## 4H-Ag in P63/mmc, started as P63/mmc
LDA results
remark: doubtful
average Fermi velocity: 13.61 10⁵ m/s

## PdSe (palladium(II) selenide) in P63/mmc, under uniaxial strain of +2% in the [0001] direction
SCAN results
average Fermi velocity: 4.380 10⁵ m/s

## AuSbTe2 in R-3m
RPBE+D3 results
remark: doubtful
average Fermi velocity: 8.941 10⁵ m/s

## L12 LuAl3
PBE+D3(BJ) results
average Fermi velocity: 7.022 10⁵ m/s

## CuAl3 in R-3m, +1% biaxial strain parallel to (11-20)
GGA-PBEsol results
remark: doubtful
average Fermi velocity: 10.25 10⁵ m/s

## CdAl in Fd-3m
LDA results
average Fermi velocity: 13.05 10⁵ m/s
C11: 55.59 GPa
C12: 67.64 GPa
C44: 11.77 GPa

## Y2RhZn in P4/mmm, under biaxial strain of +3% in the (001) plane, other dimensions fixed
r²SCAN results
remark: doubtful
average Fermi velocity: 4.824 10⁵ m/s

## TaSbCl in P3m1
rev-vdW-DF2 results
average Fermi velocity: 5.432 10⁵ m/s

## CuIn in R-3m
PBE+D3(BJ) results
remark: doubtful
average Fermi velocity: 11.07 10⁵ m/s

## ZrHfN2 in P-6m2
TPSS results
remark: doubtful
average Fermi velocity: 4.741 10⁵ m/s

## RuCoAl2 in Fm-3m
r²SCAN results
average Fermi velocity: 6.168 10⁵ m/s
Hill shear modulus: 129.5 GPa
Young's modulus E in the Hill approximation: 321.9 GPa
C11: 367.1 GPa
C12: 128.8 GPa
C44: 136.9 GPa

## Ag2PdSn in P3m1, constrained to the Ag2CuSn lattice
PBE+rVV10L results
remark: doubtful
average Fermi velocity: 8.003 10⁵ m/s

## Ni2NF in P-4m2
revTPSS results
average Fermi velocity: 1.759 10⁵ m/s

## NiAs-type vanadium phosphide
r²SCAN results
remark: doubtful
average Fermi velocity: 2.364 10⁵ m/s

## Ti2SiGe in P-6m2, -1.6% biaxial strain parallel to (0001)
LDA results
average Fermi velocity: 2.828 10⁵ m/s
mean in-plane normal stress in the tension-positive convention: -1.330 GPa

## B2 AlRh
optB88-vdW results
average Fermi velocity: 4.819 10⁵ m/s
Hill shear modulus: 86.63 GPa
Young's modulus E in the Hill approximation: 226.6 GPa
C11: 286.2 GPa
C12: 152.0 GPa
C44: 102.8 GPa

## AuTlAsCl in P3m1
rev-vdW-DF2 results
remark: doubtful
average Fermi velocity: 3.062 10⁵ m/s

## YAu2 in P6/mmm, at 3 GPa
LDA+U results
remark: doubtful
average Fermi velocity: 5.339 10⁵ m/s

## NiSe (nickel selenide) in P42/mmc
LDA results
average Fermi velocity: 1.955 10⁵ m/s

## PdAu2Sn in P3m1, at 8 GPa
r²SCAN results
remark: doubtful
average Fermi velocity: 7.588 10⁵ m/s

## EuZnSe2 in R-3m
GGA-PBE results
average Fermi velocity: 1.334 10⁵ m/s
maximum atom-resolved spin moment: 6.598 Bohr magnetons

## ZrN (zirconium nitride) in P63/mmc, -0.8% biaxial strain parallel to (0001)
WC results
remark: doubtful
average Fermi velocity: 4.807 10⁵ m/s

## TaNbN2 in P4/mmm
LDA results
average Fermi velocity: 8.675 10⁵ m/s

## InAlAsN in Pmm2, +0.75% biaxial strain parallel to (001)
PBE+D3 results
average Fermi velocity: 7.400 10⁵ m/s